Crystal  Case  Method  Remark  ⁷³Ge Fermi contact hyperfine interaction [MHz]  Anisotropic ⁷³Ge hyperfine coupling constant b (A∥ = a + 2b) [MHz]
rutile GeO₂  technetium substitutional on germanium (TcGe), charge +1, spin 1, about C2h symmetry, nucleus: Ge with 6 O at 1.85 to 1.91 Å, 3.48 Å from the atom with the most spin, mean of 4 alike  DD-PBE0 on HSE06 geometries  the ground state is unsure; the isotropic part lacks core polarization  -1.95  -0.20
zinc blende Si₀.₅Ge₀.₅  fluorine interstitial next to the oxygen interstitial (Fᵢ–Oᵢ), an ordered alloy, charge 0, spin 1/2, about Cs symmetry, nucleus: Ge with 3 Si at 2.38 to 2.40 Å and 1 O at 2.61 Å, with the most spin  PBEsol on HSE06 geometries  this charge is never the stable one; sensitive to the k-mesh; the isotropic part lacks core polarization  -38.6  -11.7
Ge-I  substitutional chromium impurity (CrGe), at the measured lattice, charge 0, spin 1, about Td symmetry, nucleus: Ge with 4 Ge at 2.45 Å, 6.21 Å from the atom with the most spin, mean of 12 alike  HSE06 hybrid DFT  may be spin-contaminated; the isotropic part lacks core polarization  2.13  0.58